(101)-oriented α-cristobalite SiO₂ with 4.9 × 10¹⁴ surface OCH₃ groups/cm², N atom (in C6H6N; bonded to H and C, and to C of the surface; accepting an H bond from O, donating an H bond to O) of reacted aniline (split into C7H9N (with CH3 from the slab, with no bond to the surface) and H (on O)), adsorbed at a surface density of 0.61 × 10¹⁴ per cm² by r2SCAN+rVV10 (remark: other products may be lower) => internuclear distance of the nitrogen-hydrogen bond 1.02 angstrom, internuclear distance of the nitrogen-carbon bond 1.40 angstrom, interatomic distance of the N-C bond (adsorbate to substrate) 1.46 angstrom, accepted H-bond length (H···acceptor, O donor) 1.75 angstrom, donated H-bond length (H···O) 1.98 angstrom, z − z(top heavy atom of the adsorbate-free surface) 0.5 angstrom
NH-terminated TiN(111) (1 ML of NH on the sites of the next N layer), surface N atom (bonded to H, and to C of the adsorbate; accepting 2 H bonds from N; 2.0 Å above the adsorbate-free surface's top heavy atom) beside reacted CO2 (turned into CHNO2 (with NH from the slab, on Ti)), adsorbed at a surface density of 1.08 × 10¹⁴ per cm² by r2SCAN+rVV10 (remark: an idealized termination; other products may be lower) => internuclear distance of the nitrogen-hydrogen bond 1.02 angstrom, r(N_surf–C_ads) 1.30 angstrom, shortest H···acceptor distance among hydrogen bonds accepted from N 1.92 angstrom
AlN(101̄0) with 1 ML of NH₂ on Al and 1 ML of H on N (1 ML = one per top-layer atom of that element), surface N atom (bonded to 2 H and Al, and to Sn of the adsorbate; donating an H bond to N; level with the adsorbate-free surface's top heavy atom) beside the adsorbed product of the step N-H* + Sn(NMe2)4 → N-Sn(NMe2)3* + HNMe2, adsorbed at a surface density of 1.08 × 10¹⁴ per cm² by r2SCAN+rVV10 (remark: the product may have lower forms) => internuclear distance of the nitrogen-hydrogen bond 1.02 angstrom, internuclear distance of the nitrogen-aluminum bond 1.87 angstrom, r(N_surf–Sn_ads) 2.42 angstrom, donated H-bond length (H···N) 2.22 angstrom
hydroxylated monoclinic (1̄11) HfO₂ with surface densities of 2.3 × 10¹⁴ cm⁻² terminal OH, 2.3 × 10¹⁴ cm⁻² bridging OH and 2.3 × 10¹⁴ cm⁻² H₂O, N atom (in C8H26N4Zr; bonded to H, 2 C and Zr; donating an H bond to O; one of 2 alike) of reacted Zr(NMe2)4 (turned into C8H26N4Zr (with H2 from the slab, on O)), adsorbed at a surface density of 0.76 × 10¹⁴ per cm² by r2SCAN+rVV10 (remark: other products may be lower) => internuclear distance of the nitrogen-hydrogen bond 1.05 angstrom, internuclear distance of the nitrogen-carbon bond 1.47 angstrom, internuclear distance of the nitrogen-zirconium bond 2.38 angstrom, donated H-bond length (H···O) 1.69 angstrom, z − z(top heavy atom of the adsorbate-free surface) 1.8 angstrom